r2SCAN meta-GGA predicts that scheelite-type calcium tungsten oxide has a formation energy from the elements of -2.9 eV/atom. Experimentally, it has a formation enthalpy of -1645.2 kJ/mol (single crystal, 298 K).
r2SCAN meta-GGA gives Mg$_3$Ge$_2$O$_9$H$_4$ [P31m, No. 157] a formation energy from the elements of -2.0 eV/atom.
r2SCAN meta-GGA gives the gadolinium gold oxide Gd$_3$AuO$_6$ [P$\bar{1}$, No. 2] a formation energy from the elements of -2.9 eV/atom.
r2SCAN meta-GGA predicts that Hf6FeGa2 [P-62m] has a formation energy from the elements of -0.3 eV/atom.
HSE06 hybrid DFT gives Ba2PbTeO6 [C2/m] a formation energy from the elements of -1.9 eV/atom.
r2SCAN meta-GGA predicts that lanthanum nickel carbide [Amm2, No. 38] has a formation energy from the elements of -0.3 eV/atom.
r2SCAN meta-GGA predicts that MnAl3 [Pm-3m] has a formation energy from the elements of -0.2 eV/atom. In the lab, MnAl3 (phase not stated) shows a formation enthalpy of -15.3 kcal/mol, or -0.166 eV/atom (298 K).
r2SCAN meta-GGA predicts that Sc8C2N3 [C2/m] has a formation energy from the elements of -1.1 eV/atom.
r2SCAN+U gives KCrF3 [I4/mcm] a formation energy from the elements of -2.9 eV/atom.
r2SCAN+rVV10 gives Cd2Sn2Sb3P [C2] a formation energy from the elements of -0.1 eV/atom.
r2SCAN meta-GGA predicts that La2Pd12As7 [P-3] has a formation energy from the elements of -0.7 eV/atom.
r2SCAN+U predicts that the magnesium niobium oxide Mg$_3$Nb$_2$O$_8$ [C2/c, No. 15] has a formation energy from the elements of -3.1 eV/atom.